Computed values

1. CaGd2ThAs4 (No. 13): r2SCAN+rVV10 (remark: the magnetic order is undecided) max. atomic moment 7.03 Bohr magnetons, net magnetization 0.00 T, magnitude of the spin polarization at the Fermi level 0.00 %, ferromagnetic stabilization energy relative to the lowest competing magnetic order -2.4 meV per magnetic atom